Calculated properties

Crystal  Symmetry  Case  Functional  Remark  Result
BiBa3O  Pm-3m, #221  (111) biaxial strain, ε_∥ = +2%, ε_⊥ = 0  vdW-DF3-opt1  -  density of electronic states g(E) within roughly 0.2 eV on either side of the Fermi level 0.553 states/eV per atom; energy relative to the unstrained structure 7.046 meV per atom; average in-plane stress (tensile positive) 1.814 GPa
Ti2MoGe6  C222  +1% biaxial strain in the (001) plane, other dimensions held  r²SCAN+SOC  -  density of electronic states g(E) within roughly 0.2 eV on either side of the Fermi level 0.315 states/eV per atom; energy relative to the unstrained structure 3.140 meV per atom; average in-plane stress (tensile positive) 3.141 GPa
PbHf3  Cmcm, #63  -  HSE  -  density of electronic states g(E) within roughly 0.2 eV on either side of the Fermi level 0.576 states/eV per atom
Ca5Ag4Al  P4/mmm  -  r²SCAN  doubtful  density of electronic states g(E) within roughly 0.2 eV on either side of the Fermi level 0.662 states/eV per atom